First-principles data

Compound  Symmetry  Case  Theory  Remark  Result  expt.
MoSi2-type AlAu₂  I4/mmm  biaxially strained by -1% in the (001) plane  EAM (force field)  -  atomic volume 17 Å³/atom  -
Zn₃BeS₄  I4̄2m  -  ωB97X  doubtful: it includes the strain energy of another functional's geometry  total-energy difference E − E_P4̄3m -8.22 meV atom⁻¹  -
TiWTa₄  P4/mmm  -  PBEsol  without LO-TO splitting  highest Γ-point phonon frequency 213 cm⁻¹  -
Si₉C  R3m  -  LDA  -  atomic volume 18 Å³/atom  -
InPt₅  P6̄2m  -  r2SCAN+SOC  -  atomic volume 16 Å³/atom  -
ZrCaN₂  R3̄m  -  r2SCAN  -  lowest ω_opt(Γ) (< 0 if imaginary) 132.5 cm⁻¹  -
SrCaSc2P2O2  Pm  -  r2SCAN  -  atomic volume 23 Å³/atom  -
Ta2Sn  P63/mmc  on the lattice of Ta2Al  HSEsol+SOC  -  lowest ω_opt(Γ) (< 0 if imaginary) -88.83 cm⁻¹  -
VTi₃  Cmcm  -  PBEsol  doubtful  electron-phonon coupling constant λ 0.971; electron mean free path λ (300 K) 1.135 nm  -
ZnSrO₂  Cmcm  -  HSE06  -  density 5.509 g/cm^3; mean distance to the closest neighbouring atom 2.128 Å; a 3.350 Å; length of lattice vector b 11.42 Å; unit-cell edge length c 5.828 Å; mean Sr-site bond distance (CN = 6) 2.593 Å  -
FeSc₃O  Pm3̄m  -  r2SCAN  without LO-TO splitting  highest Γ-point phonon frequency 453 cm⁻¹  -
CsKAs2O4  C2  -  r2SCAN  doubtful  electron effective mass 0.96 m0  -
Li₂SiS₃  Cmc2₁  -  HSE06  -  computed band gap 4.1 eV  -
V2Ni2PtPd  Pmm2  -  RPA@r2SCAN  -  heat of formation -0.4 eV atom⁻¹  -
BiCsS₂  R3m  -  PBEsol0  -  computed band gap 2.4 eV  BiCsS2 (β, CsSbS2 type, P21/c): band gap = 1.43 eV
OsKCsO₄  I4̄  -  r2SCAN  -  computed Eg (direct) 1.824 eV  -